{"formula": "aluminum nitride", "case": "C_{N}–Be_{Al}, charge -1, spin 1/2, about C3v symmetry, nucleus: Al with 3 N at 1.89 to 1.93 Å and 1 C at 1.90 Å, 1.9 Å from the atom with the most spin, mean of 3 alike", "xc": "PBEsol on HSE06 geometries", "quadrupole coupling eQVzz/h of ²⁷Al [MHz]": -8.66, "net spin on the atom (in its Voronoi cell) [electrons]": 0.013}
{"formula": "sapphire (aluminum oxide)", "case": "Co_{i}, charge +2, spin 3/2, about Ci symmetry, nucleus: Al with 6 O at 1.83 to 2.01 Å, 3.69 Å from the atom with the most spin, mean of 2 alike", "xc": "DD-PBE0 on HSE06 geometries", "remark": "the sign means little, as η is near 1", "quadrupole coupling eQVzz/h of ²⁷Al [MHz]": 2.58}